DFT results

Q: What does DFT-PBEsol give for the (1 0 0) surface of AgCd2AlO4 (#121) (5.1 Å film)?
A: The calculated E_gap is 0.81 eV.

Q: What does DFT-PBEsol give for the neutral Sn_i defect in SnSiO3 (#148) (30-atom cell)?
A: The calculated largest spacing between adjacent energy levels near the Fermi level is 0.471 eV and the calculated highest occupied to lowest unoccupied eigenvalue gap is 0.238 eV.

Task: estimate the MACE-MPA-0 (machine-learned potential) result for Pd2Pt2SiGe (Imma).
Answer: V/N 15.8 Å³ per atom

Q: What does BEEF-vdW give for the (1 0 0) surface of Mg5Zn4 (#139) (13.1 Å film) (remark: doubtful: it includes the strain energy of another functional's geometry)?
A: The surface energy per unit area is 0.71 J m⁻².